GGA-PBE run on K1 Nb1 S3 (R3m, No. 160) finished: average electron effective mass = 0.43 m_e
r²SCAN run on Bi1 Na2 O6 Sb1 (R3, No. 146), +0.5% (0001) biaxial strain finished: ΔE vs. the undeformed cell = 0.477 meV/atom, mean in-plane stress σ_∥ (positive = tensile) = 1.284 GPa
GGA-PBE run on Al2 Ba1 Hf1 O6 (R32, No. 155) finished: average electron effective mass = 0.53 m_e
r²SCAN run on Al1 Cu1 (P-6m2, No. 187), under uniaxial strain of -2% in the [1-100] direction finished: density of states N(E) averaged over approximately E_F ± 0.2 eV = 0.213 states/eV per atom, mean Fermi velocity ⟨v_F⟩ = 8.475 10⁵ m/s, ΔE vs. the undeformed cell = 2.335 meV/atom, longitudinal stress in uniaxial tension (+) or compression (−) = -3.153 GPa
GGA-PBEsol run on Cr1 Hf2 N5 Nb2 (I4/mmm, No. 139), +2.4% (001) biaxial strain finished: relative change in the (001) interplanar spacing = -1.175 %
GGA-PBE run on As5 Ga4 In1 (R3m, No. 160) finished: E_f = -0.31 eV/atom
GGA-PBE run on Ge1 Si11 (Cm, No. 8) finished: E_f = 0.00 eV/atom
GGA-PBEsol run on Cu8 O2 S1 Se1 (F-43m, No. 216), -3% (001) biaxial strain finished: mean atomic volume = 16.2 Å3/atom
GGA-PBEsol run on boron orthophosphate (P1, No. 1), -2% (001) biaxial strain finished: ΔE vs. the undeformed cell = 4.177 meV/atom, mean in-plane stress σ_∥ (positive = tensile) = -3.289 GPa
GGA-PBE run on Nb6 Ni1 Zn1 (Pm-3, No. 200) finished: mean atomic volume = 16.8 Å3/atom
PET-MAD-S 1.6 (machine-learned potential) run on Ba1 H6 Li2 Sr1 (P4/mmm, No. 123) finished: lowest zone-center optical phonon frequency (negative if imaginary) = 87.62 1/cm
MACE-MPA-0 (machine-learned potential) run on Ni6BSn2 (P-62m) finished: mean atomic volume = 12.6 Å3/atom
LDA run on Ga3PAs2 (I-4m2), on the lattice of Al3PAs2 finished: average electron effective mass = 0.05 m_e
HSE06@PBE run on Ba3SrO2I4 (Cm), -3.6% uniaxial strain along [010], other dimensions held finished: computed E_g (direct) = 4.473 eV
GGA-PBEsol run on SrLa2Sn3O9 (P-3m1) finished: mean atomic volume = 14.4 Å3/atom
PET-OMAD-S (machine-learned potential) run on Al3 Au2 Ga1 (Pmmm, No. 47), P = 9 GPa finished: mean atomic volume = 17.2 Å3/atom